Calculated properties

crystal  symmetry  functional  remark  formation energy from the elements [eV per atom]
Li4B4TeSSe6  P1  r²SCAN  -  -0.65
Hg2Be2S3Te  P4mm  PET-OMat-S (machine-learned potential)  -  -0.17
Cu2VSeO3  Cm  r2SCAN+D3(BJ)  -  -1.25
TaCu2  Immm  PET-OMat-S (machine-learned potential)  doubtful: it relaxed to a cell whose proportions differ from the given one's by over 8%  0.13
AgCu3In3  I4mm  MACE-MPA-0 (machine-learned potential)  -  0.06
Ag2ZnGeS2Se2  Fmm2  GGA-PBEsol  -  -0.31
MgHg3Se2Te2  Cmm2  BEEF-vdW  -  -0.30
TiBi2FeO6  R3  HSE  -  -1.82
MoNbAs3  C2/m  r²SCAN  -  -0.40
TaAu2  Cmmm  SevenNet-0 (machine-learned potential)  -  -0.07
Y4SeS2  R-3m  rVV10  -  -1.73
Cd3MgS3Se  P4/mmm  GGA-PBEsol  -  -0.72
Au5Cu  P-62m  OFR2  -  0.01
Ni3Pd6Sn2Bi  P3m1  r²SCAN  -  -0.20
ScZrSnN  P-6m2  GGA-PBEsol  -  -1.38
Ga5P2As2Sb  C2  DFT-LDA  doubtful: it includes the strain energy of another functional's geometry  -0.30
CoNiSi2  P21/m  r²SCAN  -  -0.38
TaRu4Ge3  I4/mmm  GAM  -  -0.53
CoCuBi  F-43m  r²SCAN  -  0.69
BaPbSc4O8  F-43m  GGA-PBEsol  -  -3.08
CdBe3S3Se  Pmm2  r²SCAN  -  -0.99
La2RuGa10  I4/mmm  SOGGA  -  -0.50
Zr2Rh  I4/mmm  SevenNet-0 (machine-learned potential)  -  -0.53
TiMo2AlC2  P6_3/mmc  HSE  -  -0.55